With rSCAN, we obtain for Ta$_2$NbWO$_8$ [Pmmm, #47] a DOS near E$_F$ (about ±0.4 eV) of 0.401 states/eV per atom.

Calculations on a S atom occupying a N lattice site (next to 3 Mo and 3 Ti) in TiMo$_3$N$_4$ [P$\bar{3}$m1, #164] (6.25% S) with LDA yield a DOS near E$_F$ (about ±0.4 eV) of 0.397 states/eV per atom.

With BLYP, we obtain for a Nb atom occupying a Zr lattice site in Co$_2$ZrSi$_2$ [I4/mmm, #139] (1 in 5) a DOS near E$_F$ (about ±0.4 eV) of 0.565 states/eV per atom.

Calculations on MgSnAs$_2$ [R3m, #160] with PBEsol (remark: doubtful) yield a DOS near E$_F$ (about ±0.4 eV) of 0.121 states/eV per atom.

Calculations on niobium monoarsenide [P$\bar{6}$m2, #187] with PBE yield a DOS near E$_F$ (about ±0.4 eV) of 0.294 states/eV per atom.

Calculations on a neutral Zr vacancy (site 2 of 4) in HfZr4C2N3 [Cm] (30-atom cell) with AM05 yield a DOS near E$_F$ (about ±0.4 eV) of 0.212 states/eV per atom.

Calculations on HfTi$_5$N$_6$ [C2/m, #12] with PBEsol yield a DOS near E$_F$ (about ±0.4 eV) of 0.401 states/eV per atom.

With PBE, we obtain for a neutral C interstitial in C15 CaAl$_2$ (24-atom cell) a DOS near E$_F$ (about ±0.4 eV) of 0.430 states/eV per atom.

With PBEsol, we obtain for Pb substituting for Mo (next to 4 Mo and 4 W) in WMo2 [C2/m] (6.25% Pb) a DOS near E$_F$ (about ±0.4 eV) of 0.576 states/eV per atom.

With r2SCAN, we obtain for HfWCN [P31m, #157] a DOS near E$_F$ (about ±0.4 eV) of 0.386 states/eV per atom and an E$_{mix}$ (ref. HfWN$_2$ and HfWC$_2$, both P$\bar{6}$m2) of -71.10 meV per atom.

Calculations on an As atom occupying a S lattice site (next to 3 Mo) in TiMoS$_2$Se$_2$ [P3m1, #156] (12.5% As) with GFN1-xTB (tight binding) (remark: doubtful: it relaxed to a cell whose proportions differ from the given one's by over 8%) yield a DOS near E$_F$ (about ±0.4 eV) of 0.712 states/eV per atom.

Calculations on Mg$_2$AlIn [P2/m, #10] with PBEsol yield a DOS near E$_F$ (about ±0.4 eV) of 0.394 states/eV per atom.

Calculations on NbW$_2$MoS$_8$ [P3m1, #156] with GFN1-xTB (tight binding) yield a DOS near E$_F$ (about ±0.4 eV) of 0.255 states/eV per atom.

With r²SCAN+D4, we obtain for neutral antisite As on the Mg sublattice in MgZn$_2$As$_2$P$_4$ [P$\bar{4}$2m, #111] (36-atom cell) a DOS near E$_F$ (about ±0.4 eV) of 0.274 states/eV per atom.

With PBEsol, we obtain for a neutral C interstitial in ThZn$_4$ [I4/mmm, #139] (under -1.5% of biaxial strain in the (001) plane, 25-atom cell) a DOS near E$_F$ (about ±0.4 eV) of 0.484 states/eV per atom.

With PBEsol, we obtain for protactinium(IV) oxide [Fm$\bar{3}$m, #225] a DOS near E$_F$ (about ±0.4 eV) of 1.029 states/eV per atom.

With r2SCAN, we obtain for As substituting for S in TaWS2Se2 [P-6m2] (25% As) a DOS near E$_F$ (about ±0.4 eV) of 0.430 states/eV per atom.

With vdW-DF, we obtain for TaWS$_4$ [P$\bar{6}$m2, #187] (remark: doubtful) a DOS near E$_F$ (about ±0.4 eV) of 0.336 states/eV per atom.

Calculations on a B atom occupying a N lattice site (site 2 of 4) in Nb$_3$V$_2$CN$_4$ [Amm2, #38] (25% B) with r2SCAN yield a DOS near E$_F$ (about ±0.4 eV) of 0.512 states/eV per atom.

Calculations on Pt$_3$NiSi$_4$ [Pm, #6] with PBEsol yield a DOS near E$_F$ (about ±0.4 eV) of 0.267 states/eV per atom, a G$_{Hill}$ of 78.59 GPa, a VRH-averaged elastic modulus E of 207.7 GPa and a polycrystalline Poisson's ratio ν (Hill average) of 0.322.

With MS2, we obtain for rock-salt HfN [Fm-3m] a DOS near E$_F$ (about ±0.4 eV) of 0.291 states/eV per atom.

Calculations on WTa [Ama2] with PBE yield a DOS near E$_F$ (about ±0.4 eV) of 0.881 states/eV per atom.

With MS2, we obtain for neutral antisite Si on the Li sublattice (11-fold site) in Li$_2$Si [R$\bar{3}$m, #166] (24-atom cell) a DOS near E$_F$ (about ±0.4 eV) of 0.224 states/eV per atom.

Calculations on a (100)-oriented surface of PtPdGe$_2$ [Pmn2$_1$, #31] (5.5 Å film) with PBE yield a DOS near E$_F$ (about ±0.4 eV) of 0.475 states/eV per atom.